First-principles data

crystal & space group & case & functional & result \\
\hline
SrAl$_2$ZrO$_6$ & No. 121 & - & HSE06@PBE & calculated smallest direct gap 4.682 eV \\
ordered AlP$_{0.75}$As$_{0.25}$ & No. 121 & -1% (001) biaxial strain & rSCAN & volume 21 Å³/atom \\
wurtzite CdS & P63mc & +1.2% biaxial strain in the (0001) plane & DFT-LDA & energy relative to the unstrained cell 2.107 meV/atom; mean in-plane stress, positive in tension 1.228 GPa \\
Ti$_4$HfCN$_4$ & No. 160 & - & vdW-DF & density of states within about 0.2 eV of the Fermi level 0.396 states/eV per atom \\